Crystal & Symmetry & Case & Theory & Volume [Å³ per atom] \\
\hline
WMo2 & Fmmm & +3% uniaxial strain along [001] & PET-OMat-S (machine-learned potential) & 16.1 \\